Simulation summary

[HSE06] IGZO (R3m), point defect Zn_i[0], supercell size: 28 atoms: theoretical maximum bandgap in the neighbourhood of the Fermi energy = 2.175 eV, theoretical energy separation between the highest filled and lowest empty states = 0.254 eV; vs experiment: undoped InGaZnO4 (R-3m): band gap 3.5 eV (single crystal)
[PBEsol] Sn3Si5 (I-42m), point defect V_Si[0] (next to 4 Si), supercell size: 40 atoms: theoretical energy separation between the highest filled and lowest empty states = 0.000 eV
[vdW-DF3-opt2] Zr2Ta4C5Si (Pm): electronic DOS in a window of about ±0.4 eV centered on the Fermi energy = 0.315 states/eV per atom
[mBEEF] Sc2Zr2BiAs (I4mm), point defect V_Bi[0], supercell size: 30 atoms: electronic DOS in a window of about ±0.4 eV centered on the Fermi energy = 0.936 states/eV per atom
[PBEsol] cobalt diselenide, (100)-oriented film, thickness ≈ 9 Å: work function φ = 5.1 eV
[r²SCAN] Sr4Au3Bi (I4/mmm), neutral Sr vacancy, 32-atom cell: electronic DOS in a window of about ±0.4 eV centered on the Fermi energy = 0.421 states/eV per atom
[PBEsol] Tl2PbZrS4 (C2/c), point defect Zr_Pb[0], supercell size: 32 atoms (remark: doubtful: the moment doesn't fit the electron count, so bands are partly filled on this k-mesh): theoretical maximum bandgap in the neighbourhood of the Fermi energy = 0.614 eV, theoretical energy separation between the highest filled and lowest empty states = 0.000 eV
[MS0] α-tantalum hemicarbide (P-3m1), point defect Lu_Ta, 1/18 substitution: electronic DOS in a window of about ±0.4 eV centered on the Fermi energy = 0.377 states/eV per atom